First-principles data

Compound, Space group, Case, experiment, Method, Remark, Result
YAG (Y3Al5O12), -, Ir on the Y site (IrY), -, hybrid DFT (HSE06), "spin-orbit coupling matters here, and is left out; less sure for a partly filled d or f shell; the host's gap may be too narrow", charge-state transition level (1+/2+) referenced to the VBM 1.24 eV; charge-state transition level (1+/2+) under the CBM 5.04 eV; charge-state transition level (0/1+) referenced to the VBM 2.80 eV; charge-state transition level (0/1+) under the CBM 3.49 eV; charge-state transition level (1-/0) referenced to the VBM 3.54 eV; charge-state transition level (1-/0) under the CBM 2.74 eV
cubic Sc2O3, #206, Ti interstitial (Ti_i), -, r2SCAN with HSE06 band edges, a lower state may be missing; less sure for a partly filled d or f shell; the host's gap may be too narrow, charge-state transition level (1+/2+) referenced to the VBM 4.06 eV; charge-state transition level (1+/2+) under the CBM 1.63 eV; charge-state transition level (0/1+) referenced to the VBM 4.59 eV; charge-state transition level (0/1+) under the CBM 1.10 eV; charge-state transition level (1-/0) referenced to the VBM 5.14 eV; charge-state transition level (1-/0) under the CBM 0.55 eV
rutile TiO2, P42/mnm, "Re on Ti's site, net spin 2 μB at charge +1 and 3 μB at charge 0, in a metastable form at charge +1", -, DD-r2SCAN, depends on the cell's size, charge-state transition level (0/1+) referenced to the VBM 2.31 eV; charge-state transition level (0/1+) under the CBM 1.16 eV
m-ZrO2, -, "Ta-Ca pair (TaZr–CaZr), most favourable atomic arrangement for each defect charge", -, DFT (r2SCAN), its two charges lie on unlike sites or axes; one charge would lose its carrier to a band; not checked against measurements, "charge-state transition level (2-/1-) referenced to the VBM 4.21 eV; d(E_T − E_V)/dp, -1/-2 level 13 meV/GPa; pressure coefficient of E_C − ε(-1/-2) -12 meV/GPa"
4H-SiC, -, "H interstitial complexed with vanadium on the Si site, k configuration on the Si sublattice, M(q = +2) = 0 μ_B, M(q = +1) = 1 μ_B", -, hybrid DFT (HSE06), -, charge-state transition level (1+/2+) referenced to the VBM 0.66 eV; charge-state transition level (1+/2+) under the CBM 2.48 eV
cubic ordered Mg0.75Cd0.25Te, #215, "Ge on the Te site (GeTe), ordered phase of the alloy", -, hybrid DFT (HSE06), "spin-orbit coupling matters here, and is left out; the host's gap may be too narrow", charge-state transition level (2-/1-) referenced to the VBM 2.21 eV; charge-state transition level (2-/1-) under the CBM 0.54 eV
beta-Ga2O3, C2/m, "Sr on Ga's site, on the Ga site with 6 O neighbours at a mean 2.00 Å, net spin 1 μB at charge +2 and 2 μB at charge +1", -, DFT (r2SCAN), the same atoms are lower as another defect; the spin is unsure; may be a broken-symmetry spin state; one charge would lose its carrier to a band; this method missed its lab check, charge-state transition level (1+/2+) referenced to the VBM -0.25 eV; charge-state transition level (1+/2+) under the CBM 3.27 eV
a vacancy of In beside an adatom of H in free-standing monolayer InSe, -, -, -, dielectric-dependent range-separated hybrid r2SCAN, such values missed their lab check, charge-state transition level (1-/0) referenced to the VBM 2.70 eV; charge-state transition level (1-/0) under the CBM 0.48 eV; (0/-1) transition level referenced to vacuum -4.25 eV; charge-state transition level (2-/1-) referenced to the VBM 2.96 eV; charge-state transition level (2-/1-) under the CBM 0.22 eV; (-1/-2) transition level referenced to vacuum -3.99 eV
extra rhodium atom in compacted amorphous SiO2, -, mean of per-cell minimum-energy sites, -, r2SCAN+rVV10 on r2SCAN geometries, not checked against measurements; the glass is a bond-switching model, charge-state transition level (1+/2+) referenced to the VBM 1.12 eV; charge-state transition level (0/1+) referenced to the VBM 3.52 eV; charge-state transition level (1-/0) referenced to the VBM 4.55 eV
alpha-Al2O3, -, "Ag interstitial (Ag_i), total spin moment of 1 μB in the 0 charge state and 0 μB in the -1 charge state, with a metastable structure in the 0 charge state", -, HISS, one charge is never the lowest (negative U); this method missed its lab check, charge-state transition level (1-/0) referenced to the VBM 6.99 eV; charge-state transition level (1-/0) under the CBM 2.45 eV
tetragonal ordered In0.5Al0.5P, #115, Ir on the In site (IrIn), -, hybrid DFT (HSE06), "spin-orbit coupling matters here, and is left out; less sure for a partly filled d or f shell", charge-state transition level (0/1+) referenced to the VBM 0.71 eV; charge-state transition level (0/1+) under the CBM 1.56 eV; charge-state transition level (1-/0) referenced to the VBM 1.34 eV; charge-state transition level (1-/0) under the CBM 0.93 eV
luzonite-type Ga0.75Al0.25As, -, "Sb on the Al site (SbAl), ordered phase of the alloy", -, hybrid DFT (HSE06), -, charge-state transition level (1+/2+) referenced to the VBM 0.92 eV; charge-state transition level (1+/2+) under the CBM 0.75 eV; charge-state transition level (0/1+) referenced to the VBM 1.32 eV; charge-state transition level (0/1+) under the CBM 0.35 eV
B-Nb2O5, -, N interstitial (N_i), -, r2SCAN with HSE06 band edges, a lower state may be missing; the host's gap is unsure, charge-state transition level (1-/0) referenced to the VBM 2.93 eV; charge-state transition level (1-/0) under the CBM 1.13 eV; charge-state transition level (3-/1-) referenced to the VBM 3.34 eV; charge-state transition level (3-/1-) under the CBM 0.72 eV
bixbyite In2O3, #206, "vacancy-Zn pair (VIn–ZnIn), 6-fold O-coordinated In site (mean distance 2.18 Å) and 6-fold O-coordinated In site (mean distance 2.19 Å), total magnetic moment 2 μB for q = 0 and 1 μB for q = -1", -, HISS, this method missed its lab check, charge-state transition level (1-/0) referenced to the VBM 2.07 eV; charge-state transition level (1-/0) under the CBM 1.47 eV
Ge, -, "substitutional Ag impurity (AgGe), most favourable atomic arrangement for each defect charge", "Ge (Fd-3m): defect level above the valence band = 0.57 eV (for Ag, acceptor)", hybrid DFT (HSE06), the spin is unsure, "charge-state transition level (1-/0) referenced to the VBM 0.32 eV; d(E_T − E_V)/dp, 0/-1 level -6 meV/GPa; pressure coefficient of E_C − ε(0/-1) 57 meV/GPa"
Si, -, "F-Ge pair (F_i–Ge_Si), total spin moment of 1 μB in the 0 charge state and 0 μB in the -1 charge state, with a metastable structure in the -1 charge state", -, HISS, one charge is never the lowest (negative U); it has rearranged away from the named sites; the pair isn't bound at some charges; one charge would lose its carrier to a band; this method missed its lab check, charge-state transition level (1-/0) referenced to the VBM 1.50 eV; charge-state transition level (1-/0) under the CBM -0.08 eV
MgO, -, "Re on the Mg site (ReMg), N↑ − N↓ equivalent to 3 μB at q = +2 and 2 μB at q = +1", -, hybrid DFT (HSE06), -, charge-state transition level (1+/2+) referenced to the VBM 3.63 eV; charge-state transition level (1+/2+) under the CBM 2.91 eV
rhombohedral BaTiO3, R3m, interstitial Mo, -, DD-RSH-CAM, a lower state may be missing; less sure for a partly filled d or f shell; a charge may not be stable; this method missed its lab check, charge-state transition level (1+/2+) referenced to the VBM 3.64 eV; charge-state transition level (1+/2+) under the CBM 1.55 eV; charge-state transition level (0/1+) referenced to the VBM 3.98 eV; charge-state transition level (0/1+) under the CBM 1.21 eV; charge-state transition level (1-/0) referenced to the VBM 4.06 eV; charge-state transition level (1-/0) under the CBM 1.14 eV
cubic ordered Ga0.875Al0.125As, #216, "Ba on the Al site (BaAl), ordered phase of the alloy", -, hybrid DFT (HSE06), "spin-orbit coupling matters here, and is left out; not checked against measurements", charge-state transition level (0/1+) referenced to the VBM 0.22 eV; charge-state transition level (0/1+) under the CBM 1.27 eV; charge-state transition level (1-/0) referenced to the VBM 0.73 eV; charge-state transition level (1-/0) under the CBM 0.76 eV
ordered Hf0.5Zr0.5O2, #7, "vacancy-Sc pair (VO–ScHf), on the O sublattice with 2 Hf and 2 Zr neighbours, average bond length 2.19 Å, total magnetization 1 μB for q = -2 and 0 μB for q = -3, in a metastable structure at q = -3", -, DFT (r2SCAN), the pair isn't bound at some charges; one charge would lose its carrier to a band; the host itself traps this carrier about as well; this method missed its lab check, charge-state transition level (3-/2-) referenced to the VBM 4.70 eV; charge-state transition level (3-/2-) under the CBM -0.24 eV
orthorhombic Si2CN4, #41, Ta on the Si site (TaSi), -, DD-RSH-CAM, "spin-orbit coupling matters here, and is left out; less sure for a partly filled d or f shell; the carriers may be the host's own; a charge may not be stable; this method missed its lab check", charge-state transition level (2-/0) referenced to the VBM 5.41 eV; charge-state transition level (2-/0) under the CBM 2.05 eV; charge-state transition level (3-/2-) referenced to the VBM 7.04 eV; charge-state transition level (3-/2-) under the CBM 0.42 eV
HfSiO4, I41/amd, "Si on Hf's site next to a vacancy of O, in its lowest form at each charge", -, DFT (r2SCAN), not checked against measurements, "charge-state transition level (1-/0) referenced to the VBM 3.94 eV; d(E_T − E_V)/dp, 0/-1 level 48 meV/GPa; pressure coefficient of E_C − ε(0/-1) -23 meV/GPa"
tetragonal ZrSiO4, #141, "Si vacancy (VSi), total spin moment of 1 μB in the -1 charge state and 0 μB in the -2 charge state, with a metastable structure in the -2 charge state", -, hybrid DFT (HSE06), one charge is never the lowest (negative U), charge-state transition level (2-/1-) referenced to the VBM 3.76 eV; charge-state transition level (2-/1-) under the CBM 2.70 eV
monoclinic HfO2, -, "La-C pair (LaHf–CO), most favourable atomic arrangement for each defect charge", -, DFT (r2SCAN), not checked against measurements, "charge-state transition level (1-/0) referenced to the VBM 2.50 eV; d(E_T − E_V)/dp, 0/-1 level -4 meV/GPa; pressure coefficient of E_C − ε(0/-1) 10 meV/GPa"
nickel interstitial in amorphous As2Se3, -, mean of per-cell minimum-energy sites, -, HSE06 on r2SCAN geometries, not checked against measurements; a learned potential made the glass; the guest binds to a flaw of the glass in some cells; this method may prefer other sites, charge-state transition level (1+/2+) referenced to the VBM 0.19 eV
wurtzite GaN, P63mc, "Sc on Ga's site next to interstitial N, net spin 2 μB at charge +1 and 1 μB at charge 0", -, HISS, this method missed its lab check, charge-state transition level (0/1+) referenced to the VBM 1.75 eV; charge-state transition level (0/1+) under the CBM 2.31 eV
AlN, -, "Al-on-N antisite defect (AlN), N↑ − N↓ equivalent to 2 μB at q = +2 and 3 μB at q = +1", -, hybrid DFT (HSE06), -, charge-state transition level (1+/2+) referenced to the VBM 2.75 eV; charge-state transition level (1+/2+) under the CBM 2.84 eV
rutile GeO2, #136, "N on the O site (NO), total spin moment of 1 μB in the +4 charge state and 0 μB in the +3 charge state, with a metastable structure in the +3 charge state", -, DD-r2SCAN, it has rearranged away from the named sites; the same atoms are lower as another defect; one charge is never the lowest (negative U), charge-state transition level (3+/4+) referenced to the VBM 1.26 eV; charge-state transition level (3+/4+) under the CBM 3.74 eV
tetragonal MgF2, -, Ir on the Mg site (IrMg), -, r2SCAN with HSE06 band edges, "spin-orbit coupling matters here, and is left out; less sure for a partly filled d or f shell; an unsure finite-size correction; the host's gap may be too narrow", charge-state transition level (1+/2+) referenced to the VBM 1.76 eV; charge-state transition level (1+/2+) under the CBM 7.71 eV
wurtzite ZnO, P63mc, "N on O's site next to a vacancy of Zn, net spin 0 μB at charge +3 and 1 μB at charge +2, in a metastable form at charge +2", -, DD-r2SCAN, it has rearranged away from the named sites; the same atoms are lower as another defect; one charge is never the lowest (negative U), charge-state transition level (2+/3+) referenced to the VBM 1.61 eV; charge-state transition level (2+/3+) under the CBM 1.74 eV
adjacent Zr_Mo–O_S complex in free-standing monolayer 2H-MoS2, -, -, -, r2SCAN+rVV10+SOC, such values missed their lab check, charge-state transition level (0/1+) referenced to the VBM -0.26 eV; charge-state transition level (0/1+) under the CBM 1.99 eV; (+1/0) transition level referenced to vacuum -6.39 eV; charge-state transition level (1-/0) referenced to the VBM 0.74 eV; charge-state transition level (1-/0) under the CBM 0.99 eV; (0/-1) transition level referenced to vacuum -5.38 eV
rhombohedral LaAlO3, R-3c, B on O's site, -, DD-RSH-CAM, r2SCAN misplaces the host's 4f levels; the host's gap may be too wide, charge-state transition level (2+/3+) referenced to the VBM 4.37 eV; charge-state transition level (2+/3+) under the CBM 2.05 eV; charge-state transition level (1-/2+) referenced to the VBM 4.53 eV; charge-state transition level (1-/2+) under the CBM 1.89 eV; charge-state transition level (2-/1-) referenced to the VBM 5.10 eV; charge-state transition level (2-/1-) under the CBM 1.32 eV